Calculated properties

According to LAK on r2SCAN geometries, a hydroxyl's O at interstitial H (charge -1; with two electrons trapped on metals) in amorphous indium gallium zinc oxide with an atomic ratio of In:Ga:Zn = 5:1:3 (remark: such values missed their lab check; a learned potential made the glass; most sites may ionize in a larger cell; some sites aren't minima in HSE06; most sites include a lasting rearrangement of the glass; most sites are probably less stable than at charge +1) has a mean abs(C_Q) of ¹⁷O over 26 sites of 5.04 MHz, a 26-site minimum of the magnitude of C_Q = eQV_zz/h for O-17 of 1.85 MHz, a ¹⁷O NMR quadrupolar coupling magnitude abs(C_Q), highest of 26 sites of 7.36 MHz, a 1σ width of the distribution of oxygen-17 quadrupolar coupling (C_Q) magnitudes over 26 sites of 1.23 MHz, a 10-site mean of the magnitude of C_Q = eQV_zz/h for O-17 bound to 2 In and 1 Zn of 4.90 MHz and a mean absolute value of C_Q(O-17) over the 4 sites bonded to 3 In of 4.93 MHz.
At the LAK on r2SCAN geometries level, the O atom (of those within 4 Å) whose 1s level changes most at an O vacancy holding one H (charge -1; with two electrons trapped on metals) in amorphous indium gallium zinc oxide with an atomic ratio of In:Ga:Zn = 1:2:1 (remark: such values missed their lab check; a learned potential made the glass; some sites may ionize in a larger cell; some sites aren't minima in HSE06; some sites include a lasting rearrangement of the glass; most sites are probably less stable than at charge +1) shows a site-averaged ¹⁷O quadrupolar coupling magnitude abs(C_Q) over 4 sites bonded to 1 In, 1 Ga and 1 Zn of 3.62 MHz.
According to LAK on r2SCAN geometries, the O atom (of those within 4 Å) whose 1s level changes most at an O vacancy (charge 0) in amorphous indium gallium zinc oxide with an atomic ratio of In:Ga:Zn = 4:2:3 (remark: such values missed their lab check; a learned potential made the glass; some sites may ionize in a larger cell; some sites include a lasting rearrangement of the glass) has a site-averaged ¹⁷O quadrupolar coupling magnitude abs(C_Q) over 4 sites bonded to 1 In, 1 Ga and 1 Zn of 3.92 MHz.
At the r²SCAN level, the O atom (of those within 4 Å) whose 1s level changes most at interstitial H (charge -1) in amorphous indium gallium zinc oxide with an atomic ratio of In:Ga:Zn = 4:1:1 (remark: such values missed their lab check; a learned potential made the glass; some sites aren't minima in HSE06; some sites include a lasting rearrangement of the glass; most sites probably have a lower form) shows a mean abs(C_Q) of ¹⁷O over 28 sites of 3.72 MHz, a 28-site minimum of the magnitude of C_Q = eQV_zz/h for O-17 of 1.50 MHz, a ¹⁷O NMR quadrupolar coupling magnitude abs(C_Q), highest of 28 sites of 6.47 MHz, a 1σ width of the distribution of oxygen-17 quadrupolar coupling (C_Q) magnitudes over 28 sites of 1.57 MHz, a 3-site mean of the magnitude of C_Q = eQV_zz/h for O-17 bound to 2 In and 1 Ga of 4.93 MHz and a site-averaged ¹⁷O quadrupolar coupling magnitude abs(C_Q) over 3 sites bonded to 2 In, 1 Ga and 1 Zn of 2.67 MHz.